Calculated properties

compound; symmetry; system; theory; remark; result
Cu2InAlO4; P2/m; -; GW (G₀W₀@PBEsol); -; calculated band gap 2.23 eV
Ba3Te2O9; R-3m; -; PET-OMat-S (machine-learned potential); without LO-TO splitting; top optical phonon 711 cm-1
Cu2BiSbS2F4; Amm2; -; r2SCAN; -; "lattice constant a 7.184 Å; lattice constant b 3.855 Å; lattice constant c 12.45 Å; density 5.759 g/cm³; mean distance to the nearest neighbour 2.216 Å"
VO; R-3m; started as R-3m; PBEsol; -; density of states within about 0.4 eV of the Fermi level 0.669 states/eV per atom
YNi2Ga; P63/mmc; -; PET-OMat-S (machine-learned potential); without LO-TO splitting; top optical phonon 239 cm-1
ScGaAl2O6; P-3m1; in the unit cell of ScInAl2O6; GW (G₀W₀@PBE); -; calculated band gap 4.66 eV
C8H7ClO2Ru; P-1; at 2 GPa; rVV10; doubtful; mean electron mass 3.08 m_e
Al3Co4Ag; P3m1; -; PBEsol; -; "density of states within about 0.2 eV of the Fermi level 0.874 states/eV per atom; spin polarisation near the Fermi level -53.72 %; largest spin moment on one atom 1.761 μB"
Fe4Co4PtNi; Amm2; uniaxial strain ε = -4.5% along [001]; PBEsol+DMFT; -; "largest lasting moment of a d shell in the paramagnet 2.040 μB; largest instantaneous moment of a d shell 2.492 μB"
CdZrN2; I41/amd; on the lattice of MgZrN2; PBEsol; -; calculated band gap 0.21 eV
C6H10Cl4N4Sn; P-1; -; optB88-vdW; -; hole mass (harmonic mean over directions) 1.462 m_e
Dy2Pt5Si2; P4/mmm; -; PET-OMat-S (machine-learned potential); without LO-TO splitting; top optical phonon 448 cm-1
Ca7Bi3O2; I4/mmm; -; PBEsol; without LO-TO splitting; top optical phonon 316 cm-1
K2PbCl4; C2/m; -; r²SCANh; -; calculated band gap 4.45 eV
Hf5VC6; C2/m; -; optB88-vdW; -; density of states within about 0.4 eV of the Fermi level 0.279 states/eV per atom
WCu3; Fm-3m; biaxial ε∥ = -1.2%, (001) plane; WC; doubtful: the average over energy may be far from the value at the Fermi level itself, and can even change the other way; density of states within about 0.2 eV of the Fermi level 0.596 states/eV per atom
Al6Te2Se3S; P3m1; biaxial ε∥ = -1%, (0001) plane; rev-vdW-DF2; -; "hole mass (harmonic mean over directions) 0.331 m_e; energy relative to the unstrained cell 1.799 meV/atom; mean in-plane stress, positive in tension -1.061 GPa"
Mg2BeZn2Te5; I-4m2; uniaxial strain ε = -2.4% along [110]; MS0; -; "energy relative to the unstrained cell 1.816 meV/atom; uniaxial stress, positive in tension -0.957 GPa"
LiAgPb2S3; Cm; -; HSE06; -; volume 24.4 Å³/atom
BaCu2Ge; P63/mmc; -; HISS; -; volume 22.4 Å³/atom
BaTa7O9; P4/mmm; -; HSE06; -; volume 12.8 Å³/atom
Pb3HgSSe3; Cm; -; HSE06; -; mean distance from the Hg site to its 6 nearest neighbours 3.201 Å
CS14; R-3m; at 6 GPa; rVV10; -; hole mass (harmonic mean over directions) 1.480 m_e
C8H28F6N2O4V2; P-1; -; rVV10; -; largest spin moment on one atom 0.750 μB